{"formula": "transition state of the gas-phase protolysis Rh(CH2CHCHCH2)Cp + CH3OH → Rh(CH2CHCHCH2)(CH3O) + CpH", "case": "singlet pathway", "xc": "ωB97X-D3(BJ)", "magnitude of the imaginary frequency [cm-1]": 1117, "total Hirshfeld charge on the first reactant's atoms [e]": 0.09}
{"formula": "a-Ga-Zn-O (cation ratio Ga:Zn = 1:1)", "case": "O atom (bonded to 2 Ga and 2 Zn; 3.50 Å from the defect) at interstitial H (charge -1; as a hydroxyl; nearest metals Zn at 2.3 Å, Zn at 2.5 Å, Zn at 2.6 Å, Zn at 2.6 Å and Ga at 2.8 Å)", "xc": "LAK on r2SCAN geometries", "remark": "such values missed their lab check; a learned potential made the glass; metals trap two of the electrons", "quadrupole coupling C_Q of ¹⁷O [MHz]": 3.27}
{"formula": "surface step Al(CH3)2Cl2* → Al(CH3)Cl2* + CH3* on Al-terminated ZrAl3(110) with the D0₂₃ structure", "xc": "optB88-vdW//rev-vdW-DF2", "remark": "the same calculation in rev-vdW-DF2 missed its lab check; the saddle is mainly another motion than the bond's breaking; further bonds break past the saddle", "activation barrier from the adsorbed reactant [eV]": 0.49}
{"formula": "reaction 1/2 [RhCl(CO)2]2(g) + 1/6 (CH3)2NNH2(g) → Rh(s) + 1/3 HCN(g) + 2 CO(g) + HCl(g)", "xc": "RPBE//rev-vdW-DF2", "remark": "this method missed its lab check, putting depositions too far uphill", "reaction free energy with each gas at 1 bar (200 °C) [eV]": 0.09, "reaction free energy with each gas at 1 bar (300 °C) [eV]": -0.29}